Calculated properties

[DFT-r2SCAN] SrB2PbS6 [R-3, no. 148] (remark: doubtful): me* = 0.64 m_e
[GLLB-SC] GaBN2 [Aem2], at 2 GPa: computed energy gap = 4.3 eV